## rhombohedral Pd4ZnAl3 in R-3m, #166
DFT-r2SCAN results
ε′(633 nm): -8.9
imaginary permittivity ε″ at 633 nm: 2.1

## tetragonal Zr5PdZn4 in P4/mmm, #123
DFT-r2SCAN results
magnetisation μ0M: 0.051 T
spin polarization at the Fermi level: 2 %

## rhombohedral Sr6PdAu in R-3, #148
DFT-r2SCAN results
theoretical bandgap energy: 0.00 eV

## CoAsS in P213
DFT-r2SCAN results
hydrostatic pressure coefficient of the energy gap: 6.5 meV/GPa
theoretical V(dE_g/dV): -0.92 eV
theoretical aV (lowest direct gap): -0.83 eV
hydrostatic bulk modulus: 142 GPa

## Nb3WIr4 in Pmmm
DFT-r2SCAN results
mean atoms-in-molecules (AIM) basin volume for Nb: 12.4 Å³
mean atoms-in-molecules (AIM) basin volume for W: 14.0 Å³
mean atoms-in-molecules (AIM) basin volume for Ir: 18.4 Å³

## tetragonal Mn2CoAl in P4mm, #99
DFT-r2SCAN results
mean imaginary part of the interband dielectric function from 800 to 2500 nm: 21

## rhombohedral RhTe6I3 in R-3c, #167
r2SCAN+rVV10 results
mean atoms-in-molecules (AIM) basin volume for Rh: 17.8 Å³
mean atoms-in-molecules (AIM) basin volume for Te: 32.1 Å³
mean atoms-in-molecules (AIM) basin volume for I: 44.4 Å³

## AgSbS2 in P21/m
r2SCAN+SOC results
energy separation of the spin-split valence bands: 0.00 meV
valence-band spin-splitting strength αv: 0.00 eV Å
spin splitting of the conduction band: 0.00 meV
k-linear conduction-band spin-splitting coefficient: 0.00 eV Å

## tetragonal Pt8Al in I4/mmm, #139
DFT-r2SCAN results
ε′(633 nm): -15
imaginary permittivity ε″ at 633 nm: 22

## C16H28N6O18P4Zn2 in P-1
r2SCAN+rVV10 shifted to the HSE06 gap results
long-wavelength refractive index: 1.63
high-frequency dielectric constant ε∞: 2.66
refractive index n (λ = 589 nm): 1.65
birefringence Δn at long wavelengths: 0.094
double refraction for 589 nm light: 0.100
V-number: 57

## orthorhombic Rh4Pb5 in Fmmm, #69
DFT-r2SCAN results
DOS at EF with SOC: 0.41 per eV per atom

## Ti3Fe8Sn in R3m
DFT-r2SCAN results
titanium 3d density of states at the Fermi energy per eV per titanium atom: 0.54
iron 3d density of states at the Fermi energy per eV per iron atom: 0.43
tin 5s density of states at the Fermi energy per eV per tin atom: 0.027
tin 5p density of states at the Fermi energy per eV per tin atom: 0.36

## monoclinic CaLa2Ni4In2 in C2/m, #12
DFT-r2SCAN results
La quadrupolar coupling magnitude: 32.7 MHz
max. NQR freq. (La): 7.00 MHz
principal component of the electric field gradient at the indium site: 18.0 ×10²¹ V/m²
η of the EFG at In: 0.16
In quadrupolar coupling magnitude: 335 MHz
max. NQR freq. (In): 55.8 MHz

## orthorhombic HfIr6Al5 in Immm, #71
DFT-r2SCAN results
ħω_p (intraband, unscreened): 4.29 eV
unscreened plasma energy (minimum over polarisation directions): 2.68 eV
lowest-energy plasmon: 22.81 eV
percentage of solar radiation absorbed by an opaque slab: 46 %
T_vis of a 10 nm film: 33 %
spectral width of the indefinite-permittivity range: 0.00 eV

## monoclinic C6H16In2N2Se5 in C2/c, #15
r2SCAN+rVV10 results
mean atoms-in-molecules (AIM) basin volume for N: 12.2 Å³
mean atoms-in-molecules (AIM) basin volume for H: 5.6 Å³
mean atoms-in-molecules (AIM) basin volume for In: 20.7 Å³
mean atoms-in-molecules (AIM) basin volume for C: 7.8 Å³
mean atoms-in-molecules (AIM) basin volume for Se: 38.7 Å³

## trigonal Sc3Au2In in P-3m1, #164
DFT-r2SCAN results
elastic shear modulus: 30.3 GPa
Young's modulus: 82.6 GPa
lateral contraction ratio ν: 0.36
ρ: 8.81 g/cm3
hydrostatic bulk modulus: 100 GPa
universal anisotropic index: 0.58

## monoclinic MgNiSi2 in P21/m, #11
DFT-r2SCAN results
ε2 at 3 eV excluding the intraband (Drude) term: 19
ε2 at 5 eV excluding the intraband (Drude) term: 9.5

## monoclinic In4CrBr7 in C2/m, #12
r2SCAN+U+rVV10 results
centroid of the occupied Br 4p PDOS (EF = 0): -3.34 eV

## rhombohedral SrZrF6 in R-3m, #166
DFT-r2SCAN results
n-type DOS effective mass: 10 m0
conduction band effective density of states Nc at room temperature: 7.9e+20 cm⁻³
gap to the next-higher conduction band: 0.01 eV
mh*: 2.9 m0
hole DOS mass mdh: 3.8 m0
hole effective density of states (Nv) at room temperature: 1.9e+20 cm⁻³

## trigonal RaFeAtO6 in P312, #149
r2SCAN+U results
valence-band separation Ev1 − Ev2 within the VBM spin channel: 0.05 eV

## hexagonal Gd5Si3C in P63/mcm, #193
DFT-r2SCAN results
gadolinium 5d density of states at the Fermi energy per eV per gadolinium atom: 0.57
gadolinium 4f density of states at the Fermi energy per eV per gadolinium atom: 0.038
silicon 3p density of states at the Fermi energy per eV per silicon atom: 0.58
carbon 2p density of states at the Fermi energy per eV per carbon atom: 0.52

## monoclinic ordered Cs1.5Na0.5US3 in C2/m, #12
r2SCAN+rVV10 results
Cs 5p PDOS per atom integrated over occupied states: 5.9
centroid of the occupied Cs 5p PDOS (EF = 0): -9.67 eV
U 6d PDOS per atom integrated over occupied states: 2.4
U 5f PDOS per atom integrated over occupied states: 2.9
centroid of the occupied U 5f PDOS (EF = 0): -1.16 eV
S 3p PDOS per atom integrated over occupied states: 4.8

## tetragonal BaPd2InGa in P4/nmm, #129
DFT-r2SCAN results
R(450 nm): 45 %
R(550 nm): 66 %
R(633 nm): 68 %
R(650 nm): 70 %

## rhombohedral K3NaIrO6 in R-3c, #167
DFT-r2SCAN results
principal component of the electric field gradient at the potassium site: -1.94 ×10²¹ V/m²
η of the EFG at K: 0.53
K quadrupolar coupling magnitude: 2.82 MHz
max. NQR freq. (K): 1.48 MHz
principal component of the electric field gradient at the sodium site: -1.64 ×10²¹ V/m²
η of the EFG at Na: 0.04

## monoclinic Ti2Pd4Pt in C2/m, #12
DFT-r2SCAN results
R(450 nm): 59 %
R(550 nm): 57 %
R(633 nm): 57 %
R(650 nm): 57 %

## trigonal AcIn(PO4)2 in P-3, #147
DFT-HSE06 results
theoretical minimum direct band gap: 6.57 eV
theoretical Eg^SOC: 6.24 eV
theoretical SOC-corrected minimum direct gap: 6.53 eV

## hexagonal ScRh3B2 in P6/mmm, #191
DFT-r2SCAN results
relative change in magnetic moment per unit volumetric strain, (dM/M)/(dV/V): 1.70
hydrostatic bulk modulus: 231 GPa

## rhombohedral CaEuTe2 in R-3m, #166
DFT-HSE06 results
theoretical bandgap energy: 1.31 eV

## orthorhombic Na3Sr(O2)4 in Fmmm, #69
DFT-r2SCAN results
principal component of the electric field gradient at the strontium site: 4.58 ×10²¹ V/m²
η of the EFG at Sr: 0.61
Sr quadrupolar coupling magnitude: 33.8 MHz
max. NQR freq. (Sr): 5.45 MHz

## triclinic (C4H8N10)Cl2·2H2O in P-1, #2
r2SCAN+rVV10 results
C 2p PDOS per atom integrated over occupied states: 2.1
normalized first moment of the occupied C 2p projected density of states about the VBM: -6.14 eV
H 1s PDOS per atom integrated over occupied states: 0.5
normalized first moment of the occupied H 1s projected density of states about the VBM: -7.36 eV
O 2p PDOS per atom integrated over occupied states: 5.0
normalized first moment of the occupied O 2p projected density of states about the VBM: -3.75 eV

## orthorhombic TiVO4 in Pmn21, #31
r2SCAN+U results
effective mass of electrons along the crystallographic a axis: 0.96 m0
me* along b: 1.6 m0
me* along c: 49 m0

## monoclinic C14H16MnN2O6 in P21/c, #14
r2SCAN+rVV10 shifted to the HSE06 gap results
long-wavelength refractive index: 1.72
high-frequency dielectric constant ε∞: 2.98
refractive index n (λ = 589 nm): 1.76
birefringence Δn at long wavelengths: 0.270
double refraction for 589 nm light: 0.294
V-number: 29